DFT-HSE06 run on SnB2O5 in P21/c finished: magnetic moment per atom = 0.0 μB per atom
DFT-r2SCAN run on Li5TaO5 in C2/m finished: magnetic moment per atom = 0.0 μB per atom
DFT-r2SCAN run on Mo2TcSe in P4/nmm finished: magnetic moment per atom = 0.0 μB per atom
DFT-r2SCAN run on AuO in C2/c finished: magnetic moment per atom = 0.0 μB per atom
DFT-r2SCAN run on AgInSi2AsP3 in P1 finished: magnetic moment per atom = 0.0 μB per atom
revTPSS run on Fe2Al in P-3m1 finished: magnetic moment per atom = 1.4 μB per atom
DFT-r2SCAN run on praseodymium scandate in Pnma (remark: 4f moments left out) finished: magnetic moment per atom = 0.0 μB per atom
SCAN run on CuGeSi3 in P-3m1 finished: magnetic moment per atom = 0.0 μB per atom
DFT-r2SCAN run on yttrium dialuminide in P6/mmm finished: magnetic moment per atom = 0.0 μB per atom
DFT-r2SCAN run on Hf4IrPt3Sn4 in P-43m finished: magnetic moment per atom = 0.0 μB per atom
DFT-r2SCAN run on BaPbLuTaO6 in R3 finished: magnetic moment per atom = 0.0 μB per atom
DFT-r2SCAN run on palladium silicide in P-62m finished: magnetic moment per atom = 0.0 μB per atom
DFT-r2SCAN run on ZrIrIn in P-62m (remark: the magnetic order is undecided) finished: magnetic moment per atom = 0.0 μB per atom
DFT-r2SCAN run on Au2InAlTe4 in I-4 finished: magnetic moment per atom = 0.0 μB per atom
r2SCAN+rVV10 run on Cs7NbBi2Sb2 in Pmn2_1 finished: magnetic moment per atom = 0.0 μB per atom
r2SCAN+rVV10 run on SrMgI4 in Pnma finished: magnetic moment per atom = 0.0 μB per atom
DFT-r2SCAN run on TiNb2C3 in C2/m finished: magnetic moment per atom = 0.0 μB per atom
r2SCAN+rVV10 run on CrSiS3 in C2/m finished: magnetic moment per atom = 0.0 μB per atom
DFT-r2SCAN run on Ca6Sn2NCl in Fm-3m finished: magnetic moment per atom = 0.0 μB per atom
DFT-r2SCAN run on SnSiO4 in P2_1/c finished: magnetic moment per atom = 0.0 μB per atom
DFT-r2SCAN run on BiRhTe in P213 finished: magnetic moment per atom = 0.0 μB per atom
DFT-r2SCAN run on Mg4RhCu in P4/mcc finished: magnetic moment per atom = 0.0 μB per atom
DFT-r2SCAN run on CaPb2WO6 in Pa-3 finished: magnetic moment per atom = 0.0 μB per atom
r2SCAN+rVV10 run on K2NaGaSb2 in Ibam finished: magnetic moment per atom = 0.0 μB per atom
r2SCAN+rVV10 run on CsScTe2 in R-3m finished: magnetic moment per atom = 0.0 μB per atom
r2SCAN+rVV10 run on MgHgSn2As4 in I-4 finished: magnetic moment per atom = 0.0 μB per atom
DFT-r2SCAN run on CoAl4 in Cmmm finished: magnetic moment per atom = 0.0 μB per atom
DFT-r2SCAN run on LiMgBeBC2 in Pmma finished: magnetic moment per atom = 0.0 μB per atom
r2SCAN+D4 run on (BF3)(SeOF2)(CF4)2 in P1 finished: magnetic moment per atom = 0.0 μB per atom
DFT-r2SCAN run on LaHfZr4GeNbO16 in P2_1 finished: magnetic moment per atom = 0.0 μB per atom
DFT-r2SCAN run on WMoSi4 in P4/mmm finished: magnetic moment per atom = 0.0 μB per atom
r2SCAN+U run on SrMgMnO3 in Imm2 finished: magnetic moment per atom = 0.0 μB per atom